Formula, Space group, Theory, Result
TlCdBr3, "Pnma, orthorhombic", r²SCAN+rVV10, root-mean-square displacement of Tl along one axis at 0 K 0.049 Å; root-mean-square displacement of Cd along one axis at 0 K 0.047 Å; root-mean-square displacement of Br along one axis at 0 K 0.052 Å
Mn2CrTaO6, "R3, rhombohedral", r²SCAN+U, root-mean-square displacement of Mn along one axis at 0 K 0.045 Å; root-mean-square displacement of Cr along one axis at 0 K 0.035 Å; root-mean-square displacement of Ta along one axis at 0 K 0.027 Å; root-mean-square displacement of O along one axis at 0 K 0.055 Å
Ni2ScSbO6, "R3, rhombohedral", r²SCAN+U, root-mean-square displacement of Ni along one axis at 0 K 0.038 Å; root-mean-square displacement of Sc along one axis at 0 K 0.040 Å; root-mean-square displacement of Sb along one axis at 0 K 0.028 Å; root-mean-square displacement of O along one axis at 0 K 0.052 Å
CoMn3O8, "P6_3mc, hexagonal", r²SCAN+U, root-mean-square displacement of Co along one axis at 0 K 0.033 Å; root-mean-square displacement of Mn along one axis at 0 K 0.034 Å; root-mean-square displacement of O along one axis at 0 K 0.050 Å
Ba2YAuO6, "Fm-3m, cubic", r²SCAN, root-mean-square displacement of Ba along one axis at 0 K 0.037 Å; root-mean-square displacement of Y along one axis at 0 K 0.033 Å; root-mean-square displacement of Au along one axis at 0 K 0.024 Å; root-mean-square displacement of O along one axis at 0 K 0.062 Å
SrCu6P2, "P4/mmm, tetragonal", r²SCAN, root-mean-square displacement of Sr along one axis at 0 K 0.045 Å; root-mean-square displacement of Cu along one axis at 0 K 0.049 Å; root-mean-square displacement of P along one axis at 0 K 0.052 Å
GeV4Te4S4, F-43m, r²SCAN, root-mean-square displacement of Ge along one axis at 0 K 0.040 Å; root-mean-square displacement of V along one axis at 0 K 0.045 Å; root-mean-square displacement of Te along one axis at 0 K 0.038 Å; root-mean-square displacement of S along one axis at 0 K 0.052 Å
AuCN, "P6mm, hexagonal", r²SCAN+rVV10, root-mean-square displacement of Au along one axis at 0 K 0.040 Å; root-mean-square displacement of C along one axis at 0 K 0.065 Å; root-mean-square displacement of N along one axis at 0 K 0.068 Å
Rb2TiO3, "Cmce, orthorhombic", r²SCAN, root-mean-square displacement of Rb along one axis at 0 K 0.052 Å; root-mean-square displacement of Ti along one axis at 0 K 0.043 Å; root-mean-square displacement of O along one axis at 0 K 0.070 Å
Ca2ZnAsN, "P2_1/m, monoclinic", r²SCAN, root-mean-square displacement of Ca along one axis at 0 K 0.050 Å; root-mean-square displacement of Zn along one axis at 0 K 0.045 Å; root-mean-square displacement of As along one axis at 0 K 0.043 Å; root-mean-square displacement of N along one axis at 0 K 0.060 Å
Ca3PbH2, "Cmcm, orthorhombic", r²SCAN, root-mean-square displacement of Ca along one axis at 0 K 0.057 Å; root-mean-square displacement of Pb along one axis at 0 K 0.038 Å; root-mean-square displacement of H along one axis at 0 K 0.135 Å
Zn3BeS4, "R3m, rhombohedral", r²SCAN, root-mean-square displacement of Zn along one axis at 0 K 0.046 Å; root-mean-square displacement of Be along one axis at 0 K 0.072 Å; root-mean-square displacement of S along one axis at 0 K 0.048 Å